PBEsol run on Ga2Al2PBi3 (P3m1) finished: bulk modulus B0 = 48 GPa
rVV10 run on Sc2CH2 (P-3m1) finished: computed VBM–CBM gap = 0.0 eV
PBEsol run on CsYIn2Br5Cl (P1) finished: volume per atom = 39 Å^3/atom
r2SCAN run on AgMgZnGaS4 (I-4) finished: volume per atom = 21 Å^3/atom
PBEsol run on Mg3Hg2O5 (R-3m) (remark: doubtful: the cell is unstable against strain in DFT) finished: elastic constant C11 = 226.4 GPa, elastic constant C12 = 94.65 GPa, elastic constant C13 = 100.8 GPa, elastic constant C33 = 270.9 GPa, elastic constant C44 = -69.82 GPa
WC run on YAg2Zn2 (I4/mmm), (110) plane strained biaxially by +1.2% finished: density of states within about 0.2 eV of the Fermi energy = 0.532 states/eV per atom, strain energy = 3.057 meV/atom, average in-plane stress (σxx + σyy)/2 (tensile > 0) = 2.074 GPa
HSE06+D3(BJ) run on Ge3Ga3Sb3SeS2 (P31m) finished: volume per atom = 25 Å^3/atom
HSE06 run on CaZnAsN (P4/nmm), cell parameters taken from CaNiAsN finished: density of states within about 0.2 eV of the Fermi energy = 0.123 states/eV per atom
rVV10 run on Ti2Ag (I4/mmm) finished: volume per atom = 18 Å^3/atom
LDA run on Cs2NaInI4 (P2/m), (001) plane strained biaxially by +2% finished: volume per atom = 44 Å^3/atom
WC run on AuZn2Ga (P4/mmm) finished: formation energy = -0.1 eV atom⁻¹
r2SCAN run on IrRh2 (I4/mmm) finished: volume per atom = 14 Å^3/atom